transition-state theory on PBEsol predicts that a single Hf adatom at an A step (with a square microfacet) of Pt(111) (remark: the same calculation in r2SCAN+rVV10 missed its lab check on barriers; the adatom is metastable, as it's lower once it enters or rearranges the surface; the prefactor is assumed, and may be tenfold off; only a scale, as the barrier is under 3 kT) has a step-down rate per path via exchange with a step-edge atom at 250 °C of 1.4e+11 s⁻¹ and a step-down rate per path via exchange with a step-edge atom at 400 °C of 2.6e+11 s⁻¹. transition-state theory on PBEsol with r2SCAN+rVV10's prefactor gives an isolated W adatom at the A step of stepped Ag(111) (square microfacet) (remark: the same calculation in r2SCAN+rVV10 missed its lab check on barriers; the adatom is metastable, as it's lower once it enters or rearranges the surface; the prefactor is assumed, and may be tenfold off; only a scale, as the barrier is under 3 kT) a step-down rate per path via exchange with a step-edge atom at 25 °C of 3e+11 s⁻¹, a step-down rate per path via exchange with a step-edge atom at 100 °C of 3.9e+11 s⁻¹, a step-down rate per path via exchange with a step-edge atom at 250 °C of 5.2e+11 s⁻¹ and a step-down rate per path via exchange with a step-edge atom at 400 °C of 6.1e+11 s⁻¹. transition-state theory on RPBE with r2SCAN+rVV10's prefactor gives an isolated Pt adatom at the A step of stepped Cu(111) (square microfacet) (remark: the same calculation in r2SCAN+rVV10 missed its lab check on barriers; the adatom is metastable, as it's lower once it enters or rearranges the surface; the prefactor is assumed, and may be tenfold off; only a scale, as the barrier is under 3 kT) a step-down rate per path via exchange with a step-edge atom at 250 °C of 7.3e+10 s⁻¹ and a step-down rate per path via exchange with a step-edge atom at 400 °C of 1.4e+11 s⁻¹. transition-state theory on r2SCAN+rVV10 with PBEsol's prefactor predicts that a single titanium adatom at the B-type step edge, with its triangular microfacet, on rhodium (111) (remark: this method missed its lab check on barriers; the slab's magnetism may be an artefact; the prefactor is assumed, and may be tenfold off) has a step-down rate per path via exchange with a step-edge atom at 25 °C of 5.6e+08 s⁻¹, a step-down rate per path via exchange with a step-edge atom at 100 °C of 3.1e+09 s⁻¹, a step-down rate per path via exchange with a step-edge atom at 250 °C of 2.2e+10 s⁻¹ and a step-down rate per path via exchange with a step-edge atom at 400 °C of 6.6e+10 s⁻¹.